First-principles data

Calculations on interfacial diffusion of F at the Rh(111)/β-Si₃N₄(0001) coincidence interface (matched at 25:3 surface cells, rotated by 30°, Si3N4 strained by 2% and 2%) with PBEsol (remark: the same calculation in r2SCAN missed its lab check; an idealized interface; metastable, as the host can rebuild around the defect) yield an energy barrier for interstitial fluorine migration parallel to [-101] of 1.76 eV and an energy barrier for interstitial fluorine migration parallel to [1-21] of 1.76 eV. Calculations on F diffusion in bulk W with r2SCAN (remark: this method missed its lab check) yield an interstitial F migration barrier of 0.37 eV.